Compound & Symmetry & Method & Result \\
\hline
rhombohedral La$_4$C$_2$Se & R$\bar{3}$m & r2SCAN+rVV10 & mean energy of the filled selenium 4p states measured from the Fermi level -3.69 eV \\
orthorhombic Ag$_4$Te$_2$SeS$_5$ & Amm2 & r2SCAN+rVV10 & mean energy of the filled selenium 4p states measured from the Fermi level -2.90 eV; S 3p orbital occupancy per atom 4.6; mean energy of the filled sulfur 3p states measured from the Fermi level -3.53 eV \\
Hf4InC2P & P-6m2 & r²SCAN & mean energy of the filled carbon 2p states measured from the Fermi level -3.40 eV; P 3p orbital occupancy per atom 3.8; mean energy of the filled phosphorus 3p states measured from the Fermi level -3.15 eV \\
tetragonal Cu$_8$SnS$_8$ & P$\bar{4}$m2 & r²SCAN & mean energy of the filled sulfur 3p states measured from the Fermi level -3.94 eV \\
K2TlSeS & P21/m & r2SCAN+rVV10 & mean energy of the filled selenium 4p states measured from the Fermi level -2.47 eV; S 3p orbital occupancy per atom 5.1; mean energy of the filled sulfur 3p states measured from the Fermi level -2.03 eV \\
orthorhombic In$_2$TeCl & Pmmn & r2SCAN+rVV10 & mean energy of the filled tellurium 5p states measured from the Fermi level -3.06 eV; Cl 3p orbital occupancy per atom 5.4; mean energy of the filled chlorine 3p states measured from the Fermi level -4.11 eV \\
rhombohedral La$_8$Bi$_4$SbTe$_3$ & R$\bar{3}$m & r2SCAN+rVV10 & mean energy of the filled bismuth 6p states measured from the Fermi level -2.28 eV; Sb 5s orbital occupancy per atom 1.5; mean energy of the filled antimony 5s states measured from the Fermi level -9.22 eV; Sb 5p orbital occupancy per atom 3.8; mean energy of the filled antimony 5p states measured from the Fermi level -2.43 eV; Te 5s orbital occupancy per atom 1.6 \\
LaMgSb2 & P4/nmm & r2SCAN+rVV10 & mean energy of the filled antimony 5p states measured from the Fermi level -3.10 eV \\
orthorhombic Ce$_3$ZnS$_6$ & Cmc2$_1$ & r²SCAN & mean energy of the filled sulfur 3p states measured from the Fermi level -2.62 eV \\
tetragonal Ba$_4$GeBi$_4$ & P4$_2$/nmc & r2SCAN+rVV10 & mean energy of the filled bismuth 6s states measured from the Fermi level -10.22 eV; Bi 6p orbital occupancy per atom 4.4; mean energy of the filled bismuth 6p states measured from the Fermi level -1.45 eV \\
TaV2Se2S4 & P3m1 & r2SCAN+rVV10 & mean energy of the filled sulfur 3p states measured from the Fermi level -3.33 eV \\
NpAs2 & P4/nmm & r²SCAN & mean energy of the filled arsenic 4p states measured from the Fermi level -2.40 eV \\
monoclinic Tl$_2$MnSb$_2$Se$_6$ & C2/m & r2SCAN+rVV10 & mean energy of the filled antimony 5s states measured from the Fermi level -8.64 eV; Sb 5p orbital occupancy per atom 2.5; Se 4p orbital occupancy per atom 4.5; mean energy of the filled selenium 4p states measured from the Fermi level -2.84 eV \\
monoclinic Y$_6$Si$_2$AsSe$_3$ & C2/m & r²SCAN & mean energy of the filled arsenic 4p states measured from the Fermi level -3.01 eV; Se 4p orbital occupancy per atom 4.7; mean energy of the filled selenium 4p states measured from the Fermi level -4.44 eV \\
tetragonal NpCuAs$_2$ & P4/nmm & r²SCAN & mean energy of the filled arsenic 4s states measured from the Fermi level -11.09 eV; As 4p orbital occupancy per atom 3.5; mean energy of the filled arsenic 4p states measured from the Fermi level -3.32 eV \\
monoclinic Y$_4$SbAs$_2$Te & P2/m & r2SCAN+rVV10 & mean energy of the filled tellurium 5p states measured from the Fermi level -4.12 eV \\
hexagonal SnTa$_3$Te$_6$ & P6$_3$/mcm & r2SCAN+rVV10 & mean energy of the filled tellurium 5s states measured from the Fermi level -11.66 eV; Te 5p orbital occupancy per atom 4.2; mean energy of the filled tellurium 5p states measured from the Fermi level -3.26 eV \\
monoclinic La$_4$AsPS$_2$ & P2/m & r2SCAN+rVV10 & mean energy of the filled arsenic 4p states measured from the Fermi level -2.51 eV; P 3p orbital occupancy per atom 3.8; mean energy of the filled phosphorus 3p states measured from the Fermi level -2.58 eV; S 3p orbital occupancy per atom 4.6; mean energy of the filled sulfur 3p states measured from the Fermi level -4.44 eV \\
InIr4Te8 & F-43m & r2SCAN+rVV10 & mean energy of the filled tellurium 5s states measured from the Fermi level -11.64 eV; Te 5p orbital occupancy per atom 4.1; mean energy of the filled tellurium 5p states measured from the Fermi level -3.41 eV \\
Zr2As2SeS & Imm2 & r²SCAN & mean energy of the filled selenium 4p states measured from the Fermi level -3.19 eV; S 3p orbital occupancy per atom 4.6; mean energy of the filled sulfur 3p states measured from the Fermi level -3.24 eV \\
triclinic RbTl$_2$MnI$_6$ & P1 & r2SCAN+U+rVV10 & mean energy of the filled manganese 3d states measured from the Fermi level -4.21 eV; I 5p orbital occupancy per atom 5.4; mean energy of the filled iodine 5p states measured from the Fermi level -1.92 eV \\
monoclinic NaAuGeTe$_3$ & P2$_1$/m & r2SCAN+rVV10 & mean energy of the filled tellurium 5s states measured from the Fermi level -11.49 eV; Te 5p orbital occupancy per atom 4.4; mean energy of the filled tellurium 5p states measured from the Fermi level -2.90 eV \\
tetragonal BaGaBi$_2$ & P4/mmm & r2SCAN+rVV10 & mean energy of the filled bismuth 6s states measured from the Fermi level -10.63 eV; Bi 6p orbital occupancy per atom 3.5; mean energy of the filled bismuth 6p states measured from the Fermi level -2.20 eV \\
monoclinic CrPa$_8$S$_{17}$ & C2/m & r²SCAN & mean energy of the filled sulfur 3p states measured from the Fermi level -4.02 eV \\
orthorhombic Ta$_3$MoSe$_2$S$_6$ & Imm2 & r2SCAN+rVV10 & mean energy of the filled sulfur 3p states measured from the Fermi level -3.40 eV \\
monoclinic Hf$_4$Nb$_2$Sn$_3$C$_3$ & C2/c & r²SCAN & mean energy of the filled tin 5p states measured from the Fermi level -3.63 eV; C 2p orbital occupancy per atom 3.3; mean energy of the filled carbon 2p states measured from the Fermi level -4.23 eV \\
monoclinic La$_6$Bi$_2$SbTe$_3$ & C2/m & r2SCAN+rVV10 & mean energy of the filled bismuth 6p states measured from the Fermi level -2.34 eV; Sb 5s orbital occupancy per atom 1.5; mean energy of the filled antimony 5s states measured from the Fermi level -9.33 eV; Sb 5p orbital occupancy per atom 3.7; mean energy of the filled antimony 5p states measured from the Fermi level -2.49 eV; Te 5s orbital occupancy per atom 1.6 \\
rhombohedral La$_2$SbTe & R$\bar{3}$m & r2SCAN+rVV10 & mean energy of the filled antimony 5p states measured from the Fermi level -2.45 eV; Te 5s orbital occupancy per atom 1.6; mean energy of the filled tellurium 5s states measured from the Fermi level -12.09 eV; Te 5p orbital occupancy per atom 4.4; mean energy of the filled tellurium 5p states measured from the Fermi level -3.86 eV \\
ThNi2P2 & P4/nmm & r²SCAN & mean energy of the filled phosphorus 3p states measured from the Fermi level -4.76 eV \\
tetragonal Ag$_3$SnTe$_4$ & I$\bar{4}$2m & r2SCAN+rVV10 & mean energy of the filled tellurium 5s states measured from the Fermi level -11.18 eV; Te 5p orbital occupancy per atom 4.5; mean energy of the filled tellurium 5p states measured from the Fermi level -2.52 eV \\
Sc4GaC2As & P-6m2 & r²SCAN & mean energy of the filled carbon 2p states measured from the Fermi level -1.76 eV; As 4s orbital occupancy per atom 1.7; mean energy of the filled arsenic 4s states measured from the Fermi level -10.68 eV; As 4p orbital occupancy per atom 3.7; mean energy of the filled arsenic 4p states measured from the Fermi level -2.72 eV \\
tetragonal LaNiRhAs$_2$ & P4/nmm & r²SCAN & mean energy of the filled rhodium 4d states measured from the Fermi level -2.92 eV; As 4s orbital occupancy per atom 1.5; mean energy of the filled arsenic 4s states measured from the Fermi level -11.85 eV; As 4p orbital occupancy per atom 3.5; mean energy of the filled arsenic 4p states measured from the Fermi level -4.28 eV \\